DFT results

According to Boltzmann equation in r²SCAN, CuS8Sc5 (space group F-43m) has a fraction of the phonon thermal conductivity carried by interband tunneling at 300 K (r2SCAN BTE) of 6.23 %, a ratio of maximum to minimum directional lattice thermal conductivity at 300 K from the Boltzmann transport equation with the r2SCAN functional of 1.00, a lattice thermal conductivity along the least conductive direction at 300 K (BTE, r2SCAN) of 4.22 W/(m K), a mean relative phonon linewidth at 300 K (BTE, r2SCAN) of 2.07 % and a κ_l,avg at T = 300 K (r²SCAN) of 4.22 W/(m K).

At the r²SCANh, of the electrons alone, at long wavelengths level, Ba2HfO4 (space group I4/mmm) shows a birefringence δ of 0.024 and a n of 1.977.

According to DFT (r2SCAN), CaCoNSi (space group P4/nmm) has a ΔH_f of -0.91 eV per atom.

At the DFT (r2SCAN) level, a Ba2CaN2Sn2(20-1) slab (space group P2_1/m) shows a surface energy σ of 0.54 J/m2.

According to optB86b-vdW, strontium subnitride (space group R-3m) has a computed band gap E_g of 0.00 eV.

According to r²SCAN+rVV10, tetradymite (Bi2Te2S) (space group R-3m) has a phonon thermal conductivity κ_ph in the direction where it is highest, from the Boltzmann equation with r2SCAN at 300 K of 2.73 W/(m K).

According to DD-RSH-CAM with spin-orbit coupling, Cl5Hg2K (space group P2_1/m) has a computed band gap E_g of 5.08 eV.

In experiments on SnO2 (cassiterite, P42/mnm), the formation enthalpy is -581 kJ/mol (298 K). According to DFT (r2SCAN), SnO2 (space group I-42d) has a ΔH_f of -1.40 eV per atom.

At the hybrid DFT (HSE06) level, ZnHfN2 (space group P3m1) shows a lattice thermal conductivity κ_a at 300 K (Boltzmann transport, HSE06 hybrid functional) of 10.59 W/(m K), a HSE06 phonon thermal conductivity in the b direction at 300 K from Boltzmann transport theory of 10.59 W/(m K), a phonon thermal conductivity along c at 300 K from Boltzmann transport calculations with the HSE06 hybrid functional of 9.08 W/(m K), a mean free path above which phonons carry half of the heat at 300 K (Boltzmann transport, HSE06) of 40.3 nm, an average isotopically pure lattice thermal conductivity at 300 K (BTE, HSE06) of 10.23 W/(m K) and a relative weight of the four-phonon channel in the scattering of phonons that carry heat, from HSE06-based Boltzmann transport at 300 K of 8.3 %.

According to r²SCAN+rVV10, a CdCu2GeSTe3(021) slab (space group Cm) (remark: may be polar) has a surface energy σ of 0.52 J/m2.

At the r²SCAN+rVV10 level, a calcite-type indium orthoborate(10-14) slab shows an E_vac − E_VBM of 7.14 eV.

According to DFT (r2SCAN), Sm4RhTl (space group F-43m) has an intrinsic coherence length ξ_0 from r²SCAN of 311 nm, a clean-limit London penetration depth (r2SCAN) of 147 nm, a λ_ep⟨(ħω)²⟩ with the r²SCAN functional of 47 meV² and an Allen-Dynes logarithmic average frequency ω_ln calculated with the r2SCAN functional of 8.2 meV.